Computed values

Compound; Space group; System; experiment; Method; Remark; Result
rhombohedral Ca2SbBr; R-3m; -; -; PET-OMAD-S (machine-learned potential); -; "shear modulus (Hill average) 16.62 GPa; Young's modulus (Hill average) 41.44 GPa; elastic constant C11 54.48 GPa; elastic constant C12 23.51 GPa; elastic constant C13 13.60 GPa; elastic constant C33 40.32 GPa"
tetragonal Pd3YMg2; P4/mmm; -; -; HSE06; -; calculated band gap 0.00 eV
orthorhombic SrPAs; Cmcm; -; -; r²SCAN; doubtful: it includes the strain energy of another functional's geometry; formation energy -0.67 eV/atom
orthorhombic Bi2Sr2O7; Imma; uniaxial [001] strain of -1.6%; -; HSE06; -; "lattice constant a 7.792 Å; lattice constant b 10.84 Å; lattice constant c 7.745 Å; density 7.159 g/cm³; mean distance to the nearest neighbour 2.133 Å; shortest distance from O to its first shell of neighbours 2.025 Å"
Mg3Cu3S4Te2; P3m1; -; -; r²SCAN; -; "density 3.982 g/cm³; mean distance to the nearest neighbour 2.392 Å; lattice constant a 3.902 Å; lattice constant c 20.46 Å; mean distance from the Cu site to its 4 nearest neighbours 2.347 Å"
rhombohedral ZnK2Cs2P2; R-3m; biaxially strained by -0.75% in the (11-20) plane; -; HSE06; -; calculated smallest direct gap 1.925 eV
orthorhombic VTa2B4; Immm; -; -; SevenNet-l3i5 (machine-learned potential); -; "shear modulus (Hill average) 142.4 GPa; Young's modulus (Hill average) 367.2 GPa; Poisson's ratio (Hill average) 0.290; longitudinal speed of sound in a polycrystal 6.650 km/s; transverse speed of sound in a polycrystal 3.619 km/s; elastic Debye temperature 558.8 K"
CuAuZnGeSe4; I-4; -; -; r²SCAN; -; formation energy -0.33 eV/atom
CsRb3Cu2O4; Amm2; -; -; HSE06; -; net magnetic moment 0.20 μB/atom
rock salt MgO; -; +2% uniaxial deformation along [001], cell otherwise fixed; unstrained MgO (Fm-3m): band gap = 7.6 eV; CAM-B3LYP; -; calculated band gap 9.70 eV
tetragonal SnRh6Mo; P4/mmm; -; -; PBEsol; -; "lowest optical phonon at the zone centre (negative if imaginary) 122.7 cm⁻¹; resistivity from phonons at 300 K (in the basal plane) 14.89 μΩ cm; resistivity from phonons at 300 K (along c) 18.19 μΩ cm; electron-phonon coupling constant λ 0.335; electrons' mean free path at 300 K 6.798 nm"
monoclinic CaSr2Ba2O5; Cm; -; -; r²SCAN; -; "mean distance from Sr to its 6 nearest neighbours 2.618 Å; mean distance from Ba to its 6 nearest neighbours 2.700 Å"
tetragonal HgMgTe2; P-4m2; biaxially strained by -1% in the (001) plane; -; HSE06; -; strain normal to the (001) plane 1.325 %
TaW2Ti; Imm2; -; -; vdW-DF; -; density of states within about 0.4 eV of the Fermi level 0.920 states/eV per atom
orthorhombic AlGaIn3As5; Imm2; -; -; HSE06; -; calculated smallest direct gap 0.878 eV
monoclinic Sn2AlAg3Sr6; C2; -; -; MS1; -; density of states within about 0.4 eV of the Fermi level 0.668 states/eV per atom